r2SCAN predicts that K3SmSb2O6 (space group P-3m1) has a ΔHf of -2.2 eV per atom.